Ag3Au3In (space group Ama2, no. 40), (010) facet by DFT-r2SCAN → surface formation energy 0.69 J/m^2
Nb19Ge5 (space group P-3, no. 147), (2-1-11) facet by DFT-r2SCAN → surface formation energy 2.26 J/m^2
hexagonal PtPb, (11-20) facet by DFT-r2SCAN → surface formation energy 0.81 J/m^2
Zr3N4 (space group Pnma, no. 62), (302) facet by DFT-r2SCAN (remark: may be polar) → surface formation energy 1.86 J/m^2
Ir, (211) facet by DFT-r2SCAN → surface formation energy 3.01 J/m^2
AlTeF (space group Pbca), (001) surface by r²SCAN+rVV10 → surface formation energy 0.13 J/m^2
CsBaSb (space group Pnma), (101) surface by DFT-r2SCAN → surface formation energy 0.31 J/m^2
Zr5Mo (space group C2/m), (30-1) surface by DFT-r2SCAN → surface formation energy 1.76 J/m^2
L10 CoNi (space group P4/mmm, no. 123), (001) facet by DFT-r2SCAN → surface formation energy 2.66 J/m^2
Mg4Al11Ge4BN20 (space group P1, no. 1), (101) facet by DFT-r2SCAN → surface formation energy 2.00 J/m^2
Mn5Si3-type Ti5Si3, (11-22) facet by DFT-r2SCAN → surface formation energy 2.17 J/m^2
Hf3TiNi2 (space group Fd-3m, no. 227), (311) facet, nonmagnetic calculation by DFT-r2SCAN → surface formation energy 2.19 J/m^2